Calculated properties

We ran rev-vdW-DF2//r²SCAN+rVV10 on the etch step (*O)2Si(OH)2 + HI(g) → (*O)2SiI(OH) + H2O(g) (HI replacing OH) on α-quartz SiO₂(0001) with 9.7 Q2 silanols (OH groups) per nm² (1.44 nm² cell) (remark: r2SCAN+rVV10 missed its lab check on barriers; a higher saddle may lie on the way; the saddle covers only a later part of the step) and found that its energy barrier from the adsorbed state is 1.17 eV, its ETS relative to the separated reactants is 0.97 eV and its largest cumulative energy rise from any state to a later one on the reaction and desorption pathway is 1.17 eV. We ran HSE06-D3(BJ)//r²SCAN+rVV10 with a CCSD(T) cluster correction on the reaction AsH3(g) → AsH2* + H* (dissociative adsorption; AsH2 goes to the Si atom and H to the Ge atom) at two bonded surface atoms (bare Si and bare Ge) on otherwise H-passivated Si(110) surface (1.25 nm² cell) (remark: r2SCAN+rVV10 missed its lab check on barriers) and found that its energy barrier measured from the adsorbed state is 0.73 eV, its TS energy vs. separated reactants is -0.10 eV and its reverse reaction barrier is 2.12 eV. When the reaction SiH4(g) + H* → SiH3* + H2(g) (exchange with a surface group; the molecule's Si atom gives one of its own H atoms to the leaving group, and takes the surface's) at a surface Si atom on H-covered Si(001)-2×1, strained by +3.0% in its plane (2.51 nm² cell) is calculated with RPBE//r²SCAN+rVV10 (remark: not checked against measurements), the energy barrier measured from the adsorbed state is 2.34 eV, the TS energy vs. separated reactants is 2.50 eV, the reverse activation barrier measured from the adsorbed final state is 2.49 eV and the max(Ej − Ei) over all states i and later states j of the reaction path, including the desorbed state is 2.50 eV. We ran r²SCAN on r²SCAN+rVV10 geometries on the reaction Si-O + H2O → Si-OH + H-O of one molecule with one Si-O bond in amorphous SiOCN with 11% H (modelled as Si40O40N18C10H14) (at the bond with the lowest transition state found) (remark: barely checked against measurements; the glass is a bond-switching model; probably about 0.2 eV too low, to judge by coupled cluster on molecules) and found that its E_act with respect to the molecule's most favorable state next to the bond is 0.90 eV. We ran HSE06-D3(BJ)//r²SCAN+rVV10 on the etch step (*Ge)2GeF2 + H2O(g) → (*Ge)GeF2(OH) + *GeH (H2O breaking the Ge-Ge back bond; once the site has reacted with 1 HF) on Ge(100)(2×1) with two H atoms per dimer (one on each Ge) (1.28 nm² cell) (remark: r2SCAN+rVV10 missed its lab check on barriers) and found that its activation energy Ea with respect to the adsorbed reactant state is 1.69 eV, its ETS (relative to separated reactants) is 1.37 eV, its activation energy of the reverse reaction is 1.05 eV and its overall reaction barrier, taken as the greatest climb from any state to one after it is 1.69 eV. We ran r²SCAN+rVV10 on the reaction MoCl5 → MoCl4* + Cl* on amorphous MoO3 with 4.1 OH per nm² (a model of molybdenum's native oxide) (1.46 nm² cell) (remark: this method missed its lab check on barriers; from a constrained structure, not a true saddle; one patch of a glass that a learned potential made) and found that its reaction barrier from the adsorbed state is 0.36 eV and its apparent activation energy relative to the separated reactants is -0.78 eV. When the reaction [C6H12BO2]* + MoCl5 → Cl* + [C6H12BO2]MoCl4* at a full inhibitor layer of pinacolborane (bound by HBpin → BC6H12O2* + ½ H2; 2.6 per nm²) on clean molybdenum (110) surface (1.54 nm² cell) is calculated with r²SCAN+rVV10 (remark: not checked against measurements; from a constrained structure, not a true saddle; the adsorbed precursor is ionized, so this holds only at about one per cell), the reaction barrier from the adsorbed state is 3.55 eV. We ran HSE06-D3(BJ)//r²SCAN+rVV10 on the reaction C2H5* + H* → C2H6(g) (recombinative desorption) at an adatom and the nearest rest atom (N-C2H5 and Ga-H) on otherwise H-covered GaN(0001)-2×2 with N adatoms (1.05 nm² cell) (remark: r2SCAN+rVV10 missed its lab check on barriers; the reference surface relaxed to a lower form) and found that its ΔE‡ is 4.05 eV and its reverse activation barrier measured from the adsorbed final state is 2.22 eV. We ran r²SCAN+rVV10 on the reaction [C2H3O2]* + MoCl5 → Cl* + [C2H3O2]MoCl4* at a full inhibitor layer of acetic acid (bound by AcOH → C2H3O2* + ½ H2; 7.4 per nm²), less one molecule per cell, on clean tungsten (110) surface (1.48 nm² cell) (remark: not checked against measurements; from a constrained structure, not a true saddle; the adsorbed precursor is ionized, so this holds only at about one per cell; the true top may be higher) and found that its reaction barrier from the adsorbed state is 2.90 eV. We ran RPBE//r²SCAN+rVV10 on the etch step (*NH)2(*O)SiF + HF(g) + NH3(g) → (*NH)(*O)SiF2 + *NH2 + NH3(g) (HF breaking the Si-N back bond, with NH3 as the proton's relay) on a-Si₂N₂O with coverages of 1.7 nm⁻² for NH₂, 3.4 nm⁻² for OH and 3.4 nm⁻² for NH (at the Si that starts bonded to F at 1.59, O at 1.64, N at 1.69 and N at 1.71 Å, whose 1.71 Å bond breaks, 1.18 nm² cell) (remark: r2SCAN+rVV10 missed its lab check on barriers; its edge-sharing tetrahedra may be unusually reactive; one patch of a glass that a learned potential made; one site of one small amorphous model; the surface is metastable, as it has a lower form) and found that its activation energy Ea with respect to the adsorbed reactant state is 0.67 eV, its ETS (relative to separated reactants) is -0.05 eV, its E(TS) − E(adsorbed products) is 0.78 eV and its max(E_later − E_earlier) over all pairs of states on the reaction pathway, desorption included is 0.67 eV. When the reaction N-AlMe(OiPr)* + H → N-AlMe* + iPrOH (ligand's removal by a hydrogen atom; following N-H* + AlMe2(OiPr) → N-AlMe(OiPr)* + CH4; the grafted Al is bonded to one N and one NH2 of the surface) on AlN(101̄0) surface with every top-layer Al capped by one NH₂ and every top-layer N capped by one H (0.93 nm² cell) is calculated with RPBE//r²SCAN+rVV10 (remark: not checked against measurements), the energy barrier measured from the adsorbed state is 0.38 eV, the TS energy vs. separated reactants is 0.35 eV, the reverse activation barrier measured from the adsorbed final state is 0.10 eV and the max(Ej − Ei) over all states i and later states j of the reaction path, including the desorbed state is 0.38 eV. When the reaction SiMe2(NMe2)2 → C6H17N2Si* + H* (by C-H scission; SiMe2(NMe2)2 = bis(dimethylamino)dimethylsilane) on clean copper (111) surface (0.88 nm² cell) is calculated with r²SCAN+rVV10 (remark: this method missed its lab check on barriers), the reaction barrier from the adsorbed state is 1.09 eV and the apparent activation energy relative to the separated reactants is -0.06 eV.